Simulation summary

tetragonal LiAu2N in P4/mmm | DFT (r2SCAN) | theoretical energy band gap: 0.00 eV
orthorhombic AuAlZr2O6 in Pmm2, at 5 GPa | DFT (PBEsol) | theoretical energy band gap: 0.89 eV
tetragonal aluminum orthotantalate in I-4m2 | DFT (PBEsol) | theoretical energy band gap: 2.28 eV
cubic Ge5HfN8 in F-43m | GLLB-SC | theoretical energy band gap: 2.46 eV